Computed values

Ca4P2O [I4/mmm], +2.25% biaxial strain in the (110) plane by GLLB-SC → mean electron effective mass 0.34 m_e
galena (lead(II) sulfide) [No. 225] by rVV10 → mean electron effective mass 0.15 m_e; vs lab value: electron mass = 0.16 m_e (halite, density-of-states)